First-principles data

DD-PBE0 on HSE06 geometries gives a substitutional gallium atom (Ga(C)) in diamond (carbon) (charge 0, spin 1/2, about C3v symmetry, nucleus: C with 4 C at 1.53 to 1.55 Å, 2.34 Å from the atom with the most spin, mean of 3 alike) a ¹³C Fermi contact term a of 18.8 MHz, a dipolar part of the ¹³C hyperfine interaction, (A∥ − A_iso)/2 of 5.78 MHz and a net unpaired spin inside the atomic Voronoi polyhedron of 0.040 electrons. HSE06 gives an interstitial platinum atom (Pt(i)) in 4H-silicon carbide (4H polytype, charge -1, spin 1/2, about C1 symmetry, nucleus: C with 4 Si at 1.81 to 1.89 Å, 1.81 Å from the atom with the most spin) a ¹³C Fermi contact term a of 31.1 MHz, a dipolar part of the ¹³C hyperfine interaction, (A∥ − A_iso)/2 of 4.23 MHz, a net unpaired spin inside the atomic Voronoi polyhedron of 0.045 electrons, a s-orbital spin population in the atom's PAW sphere of 0.005 electrons and a local p-channel spin population (PAW-sphere projection) of 0.018 electrons.